Task: estimate the r2SCAN ΔSCF on HSE06 geometries result for an O atom (bonded to 1 Al at 1.78 Å, 1 Ga at 1.84 Å and 1 Zn at 2.03 Å; 3.4 Å from the defect's centre; 1.2 Å into the amorphous InGaZn4O7 from the interface) at an O vacancy with added NH (charge 0; at the interface) in a stack of all-amorphous Al2O3-on-InGaZn4O7 stack (remark: atoms' shifts narrowly missed their lab check; one small model of the interface; includes a wider rearrangement of the stack; atoms move off their sites).
Answer: O 1s BE shift (reference: mean peak position inside the amorphous InGaZn4O7, defect absent) -0.12 eV

Task: estimate the r2SCAN meta-GGA result for S-doped InP (F-43m, 6.25% of P sites substituted, 1.2×10²¹ cm⁻³) (periodic array of neutral dopants, at the undoped r2SCAN+rVV10 lattice, no spin-orbit coupling) (remark: the same calculation in HSE06 missed its lab check).
Answer: calculated doping-induced change in the separation of the host-like conduction and valence band edges -0.072 eV

Task: estimate the LAK on r2SCAN geometries result for an In atom (bonded to 5 O; to 6 O without the defect; 2.02 Å from the defect) at an O vacancy (charge +2; the missing O was bonded to 2 In, 1 Ga and 1 Zn; nearest metals In at 2.0 Å, Zn at 2.2 Å, Ga at 2.3 Å, In at 2.7 Å and Zn at 3.3 Å) in amorphous InGaZnO_x (In/Ga/Zn molar ratio 1/3/6) (remark: such values missed their lab check, which had only other elements; a learned potential made the glass; includes a lasting rearrangement of the glass).
Answer: ¹¹⁵In C_Q -355 MHz

Q: What does RPBE + transition-state theory with r2SCAN vibrations give for ZrSi (Cmcm) (0.2 at.% excess Zr) (remark: the same calculation in r2SCAN missed its lab check on diffusion in compounds; a lower path may exist)?
A: The -d ln D/d(1/kBT) at 300 °C, D being the net-transport (not tracer) diffusivity of Si along b is 4.13 eV, the log10 of the mass-transport (non-tracer) diffusion coefficient of Si along the b axis in cm²/s at 100 °C is -58.0, the log10 of the mass-transport (non-tracer) diffusion coefficient of Si along the b axis in cm²/s at 300 °C is -38.4 and the log10 of the mass-transport (non-tracer) diffusion coefficient of Si along the b axis in cm²/s at 400 °C is -33.1.

Task: estimate the RPBE//rev-vdW-DF2 result for the reaction AlH(CH3)2Cl* + RuCl3* → Ru(CH3)Cl3* + AlH(CH3)Cl* on Al-terminated RuAl(100) (remark: this method puts whole depositions too far uphill; a bond is so stretched that an adsorbate may be little more than its pieces).
Answer: energy change of the surface reaction, each species adsorbed on its own -0.24 eV

Q: What does r2SCAN+rVV10//rev-vdW-DF2 give for the (211) surface of Al2Cu (I4/mcm) (outer planes as cut: Al/Al/Al/Cu at depths of 0.0/0.1/0.4/0.7 Å, axes: 6.0 × 6.0 × 4.9 Å) (remark: not checked against measurements)?
A: The work function Φ is 4.40 eV.

Q: What does r2SCAN meta-GGA give for a Ga atom (bonded to 4 O; 3.37 Å from the defect) at an O vacancy (charge 0; the missing O was bonded to 3 Ga; nearest metals Ga at 1.5 Å, Ga at 1.7 Å, Ga at 2.6 Å, Ga at 3.4 Å and Zn at 3.4 Å) in amorphous InGaZnO_x (In/Ga/Zn molar ratio 1/2/1) (remark: such values missed their lab check; a learned potential made the glass)?
A: The nuclear quadrupole coupling constant C_Q of ⁷¹Ga is -18.5 MHz and the electric field gradient asymmetry parameter is 0.89.

Q: What does transition-state theory on r2SCAN+rVV10 give for the reaction MoO2Cl* + H2 → MoHO2* + HCl on amorphous MoO3 with 4.1 OH per nm² (a model of molybdenum's native oxide), carrying the product of O-H* + MoO2Cl2 → O-MoO2Cl* + HCl (1.46 nm² cell, gas at 10 Pa) (remark: not checked against measurements; an approximate top, which may be no true saddle; one patch of a glass that a learned potential made; the precursor's own reaction is doubtful; with estimated vibrations)?
A: The log10 of the site-normalised net rate (s⁻¹) at 150 °C, parallel reactions not considered is -12.0, the log10 of the site-normalised net rate (s⁻¹) at 250 °C, parallel reactions not considered is -9.2, the log10 of the site-normalised net rate (s⁻¹) at 350 °C, parallel reactions not considered is -7.3 and the log10 of the site-normalised net rate (s⁻¹) at 450 °C, parallel reactions not considered is -5.9.

Q: What does HSE06 on r2SCAN geometries give for an O atom (bonded to 2 In, 1 Ga and 1 Zn; 3.42 Å from the defect) at an O vacancy (charge 0; the missing O was bonded to 3 In; nearest metals In at 1.6 Å, In at 2.0 Å, In at 2.2 Å, Ga at 3.0 Å and Zn at 3.2 Å) in amorphous InGaZnO_x (In/Ga/Zn molar ratio 4/2/3) (remark: such values missed their lab check; a learned potential made the glass)?
A: The nuclear quadrupole coupling constant C_Q of ¹⁷O is 2.59 MHz.

Q: What does HISS give for silicon dangling bond with two Si neighbors and one O neighbor, near the interface between Si(001) and HfSiO4 (0.6 Å into the Si from interface 2, the lower (001) face of Si against HfSiO4, total charge 0, reaction: Si• + HF → Si-F + H) (remark: one path at one site in one model; the released atom ends up bonded, not free; an end point may not be fully relaxed; the path dips below its start; not checked against measurements)?
A: The ΔE_rxn is -0.70 eV.

Q: What does r2SCAN with semicore states give for a Zn atom (bonded to 4 O at 1.90 to 2.04 Å) (the higher in coupling of 2 such) in amorphous In-Zn oxide (In:Zn = 1:3) (defect-free, quenched sample 2) (remark: such values missed their lab check; a learned potential made the glass)?
A: The ⁶⁷Zn quadrupole coupling constant (C_Q) is 18.6 MHz.

Q: What does r2SCAN ΔSCF on r2SCAN+rVV10 geometries give for a Cl atom (in Cl3W; bonded to W, and to 2 Mo of the surface; Cl-W 2.44 Å, Cl-surface Mo 2.60 to 2.65 Å) of the adsorbed product of the step WCl4* → WCl3* + Cl* (earlier: WCl5 dissociates at its bond to Cl) on clean Mo(110) (coverage 0.89 per nm²) (remark: its lab check passed, but had no case like this; the product may have lower forms)?
A: The EB(Cl 2p3/2) (EF = 0, calibrated to one experimental line) is 199.68 eV.

Q: What does HSE06 hybrid DFT give for Rh_W point defect in suspended monolayer 2H-WSe2 (remark: a hybrid suits the metal reservoir poorly; not checked against measurements)?
A: The defect formation energy at q = 0 with bulk fcc Rh and bcc W reservoirs is 2.69 eV.

Q: What does r2SCAN+rVV10//rev-vdW-DF2 give for the reaction Al(CH3)F* → Al(CH3)* + F* on Al-terminated γ-TiAl(110) (remark: the same calculation in rev-vdW-DF2 missed its lab check; the slab's lower magnetic state isn't used)?
A: The barrier height from the adsorbed reactant to the transition state is 0.52 eV.

Q: What does PBE0-D3(BJ)//ωB97X-D3(BJ) give for the gas-phase dissociative electron attachment e⁻ + iPr-fmd → (CH3)2CHNCH⁻ + NiPr (parent molecule: the neutral radical of the N,N'-diisopropylformamidinato ligand) (remark: not checked against measurements)?
A: The thermochemical threshold at 0 K is 3.18 eV.

Q: What does r2SCAN+rVV10 give for a ferroelectric Pca2_1 ZrO2(001) film sandwiched between W(110) electrodes under short-circuit conditions (6 cation planes thick, bcc W strained to fit the film, abrupt single-domain model, polarization counted from cubic fluorite) (remark: not checked against measurements)?
A: The mean out-of-plane polar shift between the cation and anion sublattices in the bulk is 0.29 Å.

Q: What does HISS give for hafnium-site cobalt in ZrHfO4 (Pc) (net spin 3 μB at charge -2 and 2 μB at charge -3) (remark: the host itself traps this carrier about as well; this method missed its lab check)?
A: The (2-/3-) triple acceptor level above the valence band is 6.28 eV and the (2-/3-) triple acceptor level below the conduction band is 0.22 eV.

Task: estimate the harmonic transition-state theory on RPBE//rev-vdW-DF2 result for the H-transfer step from adsorbed CH3C(O)CHCHCHCH to the Ru(0001) surface, CH3C(O)CHCHCHCH* → CH3C(O)CHCHCHC* + H*.
Answer: log10(kf/s⁻¹) at 200 °C 10.5, log10(kf/s⁻¹) at 300 °C 10.9, log10(kf/s⁻¹) at 400 °C 11.2 and 300 °C reverse rate constant per site at unit coverages, log10(k/s⁻¹) 8.1

Q: What does r2SCAN meta-GGA give for an In atom (bonded to 5 O; 3.14 Å from the defect) at interstitial H (charge +1; as a hydroxyl; nearest metals Ga at 2.5 Å, Zn at 2.6 Å, In at 2.7 Å, In at 2.9 Å and In at 3.1 Å) in amorphous InGaZnO_x (In/Ga/Zn molar ratio 3/1/1) (remark: such values missed their lab check, which had only other elements; a learned potential made the glass)?
A: The ¹¹⁵In C_Q is 202 MHz and the electric field gradient asymmetry parameter is 0.34.

Task: estimate the PBE0-D3(BJ) on r2SCAN+rVV10 geometries result for one NH3 molecule in amorphous SiBCN with 8% H (modelled as Si28B24N54C8H10) (at one cell's bottleneck, centred 1.35 Å from the nearest atom of the undisturbed glass, closest contact N to H 1.63 Å) (remark: not checked against measurements; the glass is a bond-switching model; for the intact gas, which may also react with the glass; the gas only turns or shifts at the saddle; the barrier is only a lower bound for its path; a lower path may be missing).
Answer: ETS − E_gas for permeation (TS: highest point of the easiest path through the glass, gas: free-gas reference state) 0.46 eV and ETS − E_min for diffusion (TS: highest point of the easiest path through the glass, min: lowest-energy site) 2.40 eV

Task: estimate the rev-vdW-DF2 result for AlHI* → AlH* + I* on the Al-terminated Al3Ti(110) surface (remark: this method puts whole depositions too far uphill).
Answer: energy change of the surface reaction, each species adsorbed on its own 0.16 eV

Q: What does harmonic transition-state theory on rev-vdW-DF2 give for the dissociation step *Ti(NH2)(HI)I2 → *Ti(NH2)I2 + *HI on the (100) facet of TiN terminated by both N and Ti (remark: this method missed its lab check on barriers; a bond is so stretched that an adsorbate may be little more than its pieces; the path may not begin at the reactant's pose)?
A: The log10(kf/s⁻¹) at 200 °C is 10.9, the log10(kf/s⁻¹) at 300 °C is 11.1 and the log10(kf/s⁻¹) at 400 °C is 11.3.

Q: What does r2SCAN meta-GGA give for the Σ3 (111)[1-10] symmetric tilt grain boundary in CsCl-type NiAl (pulled along its normal at 0 K with the lateral lattice held, 32-site bicrystal 4.0 Å across at its narrowest with boundaries 14 Å apart, 450 eV cutoff, strain counted from the clean bicrystal's length, tension positive) (remark: not fully relaxed)?
A: The σn at ε = 18% is 16.0 GPa.

Task: estimate the RPBE on rescaled r2SCAN geometries result for a free-standing 1.86 nm thick (111) film of Cu (Fm-3m) (9 atomic layers, with 9 N atoms/nm² adsorbed in an ordered layer on the top face, 300 K, current along [10-1]) (remark: not checked against measurements).
Answer: width-normalized ballistic conductance at ΔEF = -0.2 eV 17.6 G₀/nm, width-normalized ballistic conductance at ΔEF = -0.1 eV 18.1 G₀/nm, width-normalized ballistic conductance at ΔEF = +0.1 eV 18.0 G₀/nm and width-normalized ballistic conductance at ΔEF = +0.2 eV 17.3 G₀/nm

Q: What does HSE06 hybrid DFT give for AlN (wurtzite), Hf content 12.5% of cation sites, compensating cation vacancies 4.17% of cation sites (stress-free, one quasi-random Al40Hf6N48 cell) (remark: the same calculation in r2SCAN+rVV10 missed its lab check)?
A: The kt² is 17.0 %.

Q: What does RPBE on r2SCAN+rVV10 geometries give for one Ag atom on free-standing monolayer 1H-MoS2 with two S vacancies, one in each face and as close as they can be, at 2% biaxial tension (remark: not checked against measurements)?
A: The through-sheet diffusion barrier from where the atom lands is 3.27 eV.

Task: estimate the r2SCAN meta-GGA result for monoclinic (P21/c) HfO2 with W on 12.5% of the cation sites and compensating vacancies on 6.25% of the cation sites (stress-free, one quasi-random Hf26W4O64 cell).
Answer: average clamped static dielectric constant 18.4, lowest principal static dielectric constant at constant strain 15.8, intermediate principal static dielectric constant (strain-clamped) 19.2 and maximum principal static dielectric constant, strain-clamped 20.2

Task: estimate the ωB97M-V/SMD//B3LYP-D4 with no outer waters result for the aqueous conversion of [Hg(C3H4N2)(H2O)5]²⁺ (distorted octahedral, singlet, ligand bound by 1 ring N, protonated at ring N) to [Hg(C3H4N2)(H2O)3]²⁺ (seesaw, singlet, ligand bound by 1 ring N, protonated at ring N) (balanced by liquid water; ligand, in any protonation state: imidazole) (remark: not checked against measurements).
Answer: standard Gibbs free energy change at 25 °C -4.2 kJ/mol

Task: estimate the r2SCAN+rVV10 result for a rutile TiO2 supercell (8 formula units) containing 1 oxygen vacancy and 2 Al substituting for Ti (lowest arrangement found, (110) film clamped to the lattice of MoO2, space group P1, the ideal rutile cell's axes a ≤ b) (remark: not checked against measurements).
Answer: a-axis lattice constant 4.717 Å, b-axis length 4.718 Å, c 2.781 Å, V/f.u. 30.93 Å3 and maximum deviation of the cell angles from 90° 1.4 degrees

Task: estimate the r2SCAN+rVV10 result for methoxo(methyl)bis(methylcyclopentadienyl)hafnium adsorbed on a full inhibitor layer of acetic acid (bound by AcOH + OH* → C2H3O2* + H2O; 6.7 per nm²) on amorphous HfO2 surface with an OH density of 6.7 nm⁻² (1.19 nm² cell) (remark: not checked against measurements; one patch of a glass that a learned potential made).
Answer: molecular E_ads, negative for exothermic adsorption -0.88 eV

Task: estimate the HSE06 hybrid DFT result for (Sr, Ti)-codoped w-GaN with Sr on 8.33% and Ti on 8.33% of cation sites (stress-free, one quasi-random Ga40Sr4Ti4N48 cell) (remark: not checked against measurements).
Answer: clamped static relative permittivity perpendicular to the c axis 10.71 and static dielectric constant along c at fixed strain 12.93

Q: What does DFT-LDA give for wurtzite Al0.67Sc0.33N doped with 8.33% Ga on the cation sites ((0001) film at -3% biaxial strain, one quasi-random Al28Sc16Ga4N48 cell) (remark: the same calculation in r2SCAN+rVV10 missed its lab check)?
A: The ε∞ perpendicular to c is 5.44 and the ion-clamped dielectric constant parallel to c is 5.67.